Simulation summary

CaY2O2 [I4/mmm], (1 0 5) face
functional: DFT-PBEsol
work function: 3.0 eV

TlNbO4 [P2/c]
functional: DFT-r2SCAN
formation energy: -2.0 eV/atom

Ca2Si2AsP3 [C2]
functional: DFT-r2SCAN
net magnetic moment: 0.0 μB/atom

ScHf [P-6m2]
functional: G0W0 from r2SCAN
lifetime of electrons at 2 eV by G0W0: 4.06 fs
inelastic mean free path of electrons at 2 eV by G0W0: 1.1 nm
inelastic mean free path of electrons at 5 eV by G0W0: 0.3 nm
lifetime of holes at 2 eV by G0W0: 1.9 fs
inelastic mean free path of holes at 2 eV by G0W0: 0.9 nm

TiNb3O6 [R-3]
functional: strained cells' levels (r2SCAN, without spin-orbit coupling)
holes' deformation potential: 1.6 eV

L12 MgAg3
functional: phonons alone in r2SCAN, at 300 K
mean free path of electrons at 300 K in r2SCAN, with any correction for spin-orbit coupling: 28.5 nm
phonon-limited resistivity at 300 K in r2SCAN, with any correction for spin-orbit coupling: 3.02 μΩ cm

Mn8Rh [I4/mmm], (101) surface
functional: DFT-r2SCAN
surface energy: 1.9 J/m2

ordered Mg0.2Cd0.8O [I-4]
functional: r2SCAN+rVV10
net magnetic moment: 0.0 μB/atom